{"formula": "a-InGaZnO4 model prepared by cooling at 3 K/ps", "case": "O atom (neighbours Ga at 1.90 Å (which has 4 O), Zn at 1.95 Å (4 O), In at 2.18 Å (5 O), In at 2.36 Å (6 O); 2.63 Å from the defect) at an O vacancy (charge 0; the missing O was bonded to 1 In, 1 Ga and 2 Zn; nearest metals Ga at 1.5 Å, Zn at 1.5 Å, In at 2.2 Å, Zn at 2.5 Å and Zn at 3.6 Å), broadened by 1 eV, energy scale aligned to the experimental peak of ZnO", "xc": "r2SCAN with a full core hole", "remark": "such values missed their lab check; a learned potential made the glass", "rising-edge energy at 0.25 Mb in the O K-edge absorption spectrum [eV]": 532.24, "O K-edge XAS centroid (528–548 eV) [eV]": 538.47, "O K-edge NEXAFS peak position (1st of 2) [eV]": 534.4, "E_peak (O K-edge XAS, 2nd of 2 peaks) [eV]": 537.8}